DFT results

According to r2SCAN+rVV10, the etch step (*Si)Si(OH)3 + H2O2(g) → *Si(OH) + Si(OH)4(g) (H2O2 breaking the last Si-Si back bond; once the site has reacted with 2 H2O) on Si(100)-(2×1), with one H on each dimer atom (1.18 nm² cell) (remark: not checked against measurements) has an adsorption energy before reaction (negative if bound) of -0.52 eV, a net reaction energy including product desorption, relative to the separated reactants of -5.16 eV, an energy of the adsorbed product state with respect to the separated reactants of -5.81 eV and a desorption energy (E_des) of the gas-phase product of 0.66 eV.
According to RPBE//r2SCAN+rVV10, the reaction O-H* + Si2H6 → O-SiH2(SiH3)* + H2 (first ligand exchange) on amorphous SiO2 with 4.1 × 10¹⁴ OH groups/cm² (1.45 nm² supercell) (remark: not checked against measurements; one patch of a glass that a learned potential made) has a reactant adsorption energy (negative if bound) of 0.18 eV, an energy of the separated products relative to the separated reactants of -0.25 eV, an E(separated products) − E(separated reactants) at the best site found of -0.48 eV, a pre-desorption reaction energy E_rxn (vs. separated reactants) of -0.24 eV and a desorption energy E_des of the gaseous product of -0.01 eV.